When a neutral Li interstitial in Ba2SiS4 (P21/m) (28-atom cell) is calculated with HSE (remark: doubtful: the cell may not be fully relaxed), the calculated max. energy gap near E<sub>F</sub> is 3.731 eV.
When a neutral Al vacancy defect (VAl) (site 2 of 4) in monoclinic Al<sub>2</sub>BP<sub>3</sub> (Cm) (72-atom cell) is calculated with HSE, the calculated max. energy gap near E<sub>F</sub> is 0.846 eV and the calculated energy gap between occupied and unoccupied states is 0.000 eV.
When a neutral O vacancy defect (VO) (next to 3 Zr) in monoclinic PbZrO<sub>3</sub> (P2<sub>1</sub>/c) (40-atom cell) is calculated with HISS, the calculated max. energy gap near E<sub>F</sub> is 2.307 eV and the calculated energy gap between occupied and unoccupied states is 1.994 eV.
We ran r2SCAN+D3(BJ)-ATM on Cs substituting for Rb in RbICl (P-1) (1 in 10) and found that its calculated max. energy gap near E<sub>F</sub> is 2.179 eV and its calculated energy gap between occupied and unoccupied states is 2.179 eV.
We ran HSE on LiLaPtSn (F-43m) and found that its calculated max. energy gap near E<sub>F</sub> is 0.883 eV and its calculated energy gap between occupied and unoccupied states is 0.883 eV.
We ran rVV10 on a neutral Li interstitial in CsLaIn2Br6 (R3) (40-atom cell) and found that its calculated max. energy gap near E<sub>F</sub> is 2.498 eV and its calculated energy gap between occupied and unoccupied states is 0.000 eV.
We ran HSE on As at the Sn position (AsSn) in tetragonal SnS<sub>2</sub> (I4<sub>1</sub>/amd) (1 in 8) (remark: doubtful) and found that its calculated max. energy gap near E<sub>F</sub> is 0.517 eV. Measurements on SnS2 (P-3m1) find a band gap of 2.22 eV (single crystal, n-type, grown by chlorine vapor transport).
When two-layer pseudowollastonite (CaSiO<sub>3</sub>) (C2/c) is calculated with HSE06+SOC, the calculated max. energy gap near E<sub>F</sub> is 6.559 eV and the calculated energy gap between occupied and unoccupied states is 6.559 eV.
When neutral H at an interstitial site (H<sub>i</sub>) in rhombohedral MgZn<sub>2</sub>WO<sub>6</sub> (R3) (40-atom cell) is calculated with HSE, the calculated max. energy gap near E<sub>F</sub> is 3.043 eV, the calculated energy gap between occupied and unoccupied states is 0.942 eV, the net spin magnetic moment per cell is 1 μ_B and the largest on-site spin moment is 0.502 μ_B.
When orthorhombic CuSnAsS<sub>4</sub> (Imma) is calculated with M06-2X, the calculated max. energy gap near E<sub>F</sub> is 2.812 eV and the calculated energy gap between occupied and unoccupied states is 2.812 eV.
When Se at the Mg position (SeMg) in tetragonal MgAl<sub>2</sub>O<sub>4</sub> (I4<sub>1</sub>/amd) (1 in 4) is calculated with HSE, the calculated max. energy gap near E<sub>F</sub> is 3.452 eV and the calculated energy gap between occupied and unoccupied states is 3.452 eV.
We ran DD-RSH-CAM on CuAlSTe (Cc) and found that its calculated max. energy gap near E<sub>F</sub> is 2.928 eV and its calculated energy gap between occupied and unoccupied states is 2.928 eV.
We ran Hartree-Fock on triclinic TiN<sub>3</sub>Cl<sub>3</sub> (P-1) and found that its calculated max. energy gap near E<sub>F</sub> is 11.28 eV and its calculated energy gap between occupied and unoccupied states is 11.28 eV.
We ran r²SCAN on orthorhombic SrPtO<sub>3</sub> (Cmcm) and found that its calculated max. energy gap near E<sub>F</sub> is 1.400 eV and its calculated energy gap between occupied and unoccupied states is 1.400 eV.
We ran HSE on a sheet of YFBr<sub>2</sub> and found that its calculated max. energy gap near E<sub>F</sub> is 5.031 eV and its calculated energy gap between occupied and unoccupied states is 5.031 eV.
When a neutral O vacancy defect (VO) in a sheet of ZrP<sub>2</sub>O<sub>6</sub>F<sub>2</sub> (33-atom cell) is calculated with HISS, the calculated max. energy gap near E<sub>F</sub> is 5.789 eV and the calculated energy gap between occupied and unoccupied states is 5.789 eV.